Simulation summary

formula, space group, method, remark, result
monoclinic C₁₀H₄Cl₂N₄Se₄, P2₁/c, B3PW91, -, calculated smallest direct gap 2.597 eV
tetragonal Cs₂InH₅, P4/mmm, BLYP, -, calculated smallest direct gap 2.111 eV
orthorhombic RhAsS, Pmn2₁, WC, doubtful: the gap is so narrow that the bands may be crossed or inverted, calculated smallest direct gap 0.971 eV
tetragonal CuGaBr₄, I4̄, DFT-HSE06, -, calculated smallest direct gap 3.504 eV; shear modulus (Hill average) 4.97 GPa; Young's modulus (Hill average) 11.20 GPa; elastic constant C11 10.90 GPa; elastic constant C12 0.65 GPa; elastic constant C13 3.30 GPa